Compound; Symmetry; System; Functional; Remark; Smallest-magnitude principal value of the ⁹¹Zr hyperfine tensor [MHz]; Intermediate-magnitude principal value of the ⁹¹Zr hyperfine tensor [MHz]; ⁹¹Zr hyperfine interaction tensor eigenvalue of greatest magnitude [MHz]
HfZrO4; No. 7; tantalum-for-hafnium substitution neighboring a lanthanum-for-hafnium substitution, polar orthorhombic phase, Hf and Zr in alternate (001) planes, charge -1, spin 1/2, about C1 symmetry, nucleus: Zr with 7 O at 2.04 to 2.26 Å, 3.45 Å from the atom with the most spin; hybrid DFT (HSE06); "hardly checked against measurements for such a metal; the isotropic part is numerically unsure by about 3 MHz; the isotropic part lacks core polarization"; -7.49; -7.81; -9.01
m-ZrO2; -; vacant oxygen site neighboring a strontium-for-zirconium substitution, charge +1, spin 1/2, on the O site with 3 Zr at a mean 2.09 Å, about C1 symmetry, nucleus: Zr with 7 O at 2.03 to 2.26 Å, 2.17 Å from the atom with the most spin; hybrid DFT (HSE06); "this charge is never the stable one; the isotropic part is numerically unsure by about 3 MHz; the isotropic part lacks core polarization"; 1.31; 1.48; -6.04
wurtzite AlN; -; zirconium-for-aluminum substitution neighboring a magnesium-for-aluminum substitution, charge -1, spin 1/2, about Cs symmetry, nucleus: Zr with 5 N at 1.99 to 2.73 Å, part of the defect and with the most spin; hybrid DFT (HSE06); "hardly checked against measurements for such a metal; much of the isotropic part may be the PAW potential's error; the isotropic part is numerically unsure by about 3 MHz; the orbital term is left out, and may be large; the isotropic part lacks core polarization"; 72.0; 74.0; 130
ZrSiO4; No. 141; vacant oxygen site neighboring a lanthanum-for-zirconium substitution, charge 0, spin 1/2, about Cs symmetry, nucleus: Zr with 8 O at 2.10 to 2.28 Å, 3.64 Å from the atom with the most spin; hybrid DFT (HSE06); "this charge is never the stable one; the isotropic part is numerically unsure by about 3 MHz; the isotropic part lacks core polarization"; -13.5; -13.6; -20.5
hexagonal La2O3; -; zirconium-for-lanthanum substitution neighboring an aluminum-for-lanthanum substitution, charge 0, spin 1/2, about Cs symmetry, nucleus: Zr with 5 O at 2.05 to 2.34 Å and 1 Al at 3.12 Å, part of the defect and with the most spin; hybrid DFT (HSE06); "hardly checked against measurements for such a metal; this charge is never the stable one; much of the isotropic part may be the PAW potential's error; the isotropic part is numerically unsure by about 3 MHz; the orbital term is left out, and may be large; the isotropic part lacks core polarization"; -143; -148; -160